Computed values

With r2SCAN+rVV10, we obtain for the removal of one surface atom as Al(g) on bare Al(110) following nitrogen adsorption, 17.8 × 10¹⁴ cm⁻² N added (surface unit cell of 0.90 nm²) (remark: not checked against measurements; a rebuilt layer, which a real surface needn't reach; an upper bound) a lowest removal energy found among the sites, with any ligands supplied by the surface of 4.31 eV. Calculations on the reaction [C4H10O3P]* + Mo(PhEt)2 → [C4H10O3P]Mo(PhEt)* + PhEt (Mo(PhEt)2 = bis(ethylbenzene)molybdenum) at a full inhibitor layer of butylphosphonic acid (bound by BuPO3H2 → PC4H10O3* + ½ H2; 5.4 per nm²), less one molecule per cell, on pristine W(110) (1.48 nm² surface unit cell, gas-phase pressure of 10 Pa) with transition-state theory on rev-vdW-DF2//r2SCAN+rVV10 (remark: not checked against measurements; from a constrained structure, not a true saddle; the reference layer relaxed to a lower form; with estimated vibrations) yield a log10 of the surface reaction rate constant relative to the adsorbed state, k in s⁻¹, T = 250 °C of -20.5. With ωB97M-V//ωB97X-D3(BJ), we obtain for the gas-phase dissociation RuCpEt(CO)⁺ → RuEt(CO) + Cp⁺ (remark: not checked against measurements) a D(0 K) of 5.38 eV. Calculations on the reaction Si-C + H2O → Si-OH + H-C of one molecule with one Si-C bond in hydrogenated amorphous silicon carbide (a-SiC:H, 42 at.% H, Si₄₀C₄₄H₆₀ cell) (lowest value found among bonds of this type) with r2SCAN on r2SCAN+rVV10 geometries (remark: the same calculation in r2SCAN+rVV10 missed its lab check on reaction energies; the glass is a bond-switching model) yield a reaction energy relative to the gas-phase molecule and the pristine glass (negative = exothermic) of -1.51 eV.